Calculated properties

According to r²SCAN+rVV10, C10H10Cl4MnN2 (C2/c, monoclinic) has a per-atom electron population of the occupied C(2p) states of 2.5, an occupied C 2p band center relative to the valence band maximum of -6.36 eV, a per-atom electron population of the occupied Cl(3p) states of 5.7 and an occupied Cl 3p band center relative to the valence band maximum of -2.41 eV. According to r²SCAN, Hf2CaF11 (Ibam, orthorhombic) has a Hf quadrupolar coupling constant C_Q (absolute value) of 1505 MHz and a highest-frequency Hf NQR line of 303 MHz. According to r²SCAN+U, Fe5CaO7 (P21/m, monoclinic) has a mean Bader basin volume V_Bader of Ca of 11.1 Å³, a mean Bader basin volume V_Bader of Fe of 8.8 Å³ and a mean Bader basin volume V_Bader of O of 12.1 Å³. According to r²SCAN, NaMgAlH6 (P42nm) has a m_e* (DOS) of 0.40 m0, an electron effective density of states (Nc) at 300 K of 6.4e+18 cm⁻³, a spacing of the two lowest CBs of 1.23 eV, an effective mass of a hole (m*_h) of 2.2 m0, a hole density-of-states effective mass of 7.4 m0 and a valence-band effective DOS at 300 K of 5e+20 cm⁻³. At the r²SCAN+U level, CeLaF6 (Amm2, orthorhombic) shows a m(Ce) of 0.95 μB. At the r²SCAN level, Hf4C2N (C2/m, monoclinic) shows a ρλ along the worst axis of 22.0 ×10⁻¹⁶ Ω m². According to r²SCAN, In4PtRhBa2 (Amm2, orthorhombic) has a plasma energy ħω_p of 3.64 eV, an rms band velocity at the Fermi level of 5.46 ×10⁵ m/s, a ρ·λ of 21.4 ×10⁻¹⁶ Ω m², a min. plasma freq. of 3.37 eV, an ω_p,max of 3.78 eV and a best-axis ρλ of 20.0 ×10⁻¹⁶ Ω m². According to r²SCAN, MnBPO (Pmc21, orthorhombic) has a magnetic moment of 0.00 μB/atom. At the r²SCAN+rVV10 level, C13H8Br3CuN2O (Pc, monoclinic) shows an average Bader charge of N of -1.29 e, an average Bader charge of H of 0.17 e, an average Bader charge of Cu of 0.57 e, an average Bader charge of C of 0.19 e, an average Bader charge of O of -1.16 e and an average Bader charge of Br of -0.24 e. At the HSE06 level, MgCaCl4 (P2/m, monoclinic) shows a calculated E_g^dir of 6.37 eV and a calculated band gap with SOC of 6.36 eV. According to r²SCAN, C15 terbium dialuminide has an average Bader charge of Tb of 1.22 e and an average Bader charge of Al of -0.61 e. At the r²SCAN level, Fe2TiZr (P4/mmm, tetragonal) shows a plasma energy ħω_p of 5.60 eV, an rms band velocity at the Fermi level of 5.26 ×10⁵ m/s, a ρ·λ of 8.87 ×10⁻¹⁶ Ω m², a min. plasma freq. of 5.56 eV, an ω_p,max of 5.62 eV and a best-axis ρλ of 8.85 ×10⁻¹⁶ Ω m². At the r²SCAN level, CaScSn2 (Amm2) shows a bulk modulus of 56 GPa. At the r²SCAN+rVV10 level, TaSeS (R3m) shows a Re(ε) at 633 nm of 9.8 and an optical dielectric constant (imaginary part, 633 nm) of 3.5. According to HSE06, Ag2PdN4O8 (P21/c, monoclinic) has a calculated E_g^dir of 3.54 eV and a calculated band gap with SOC of 3.52 eV. At the r²SCAN+U level, WZrCa2O6 (P21/c, monoclinic) shows a closest W–O contact distance of 2.02 Å, a closest Zr–O contact distance of 2.06 Å and a closest Ca–O contact distance of 2.35 Å.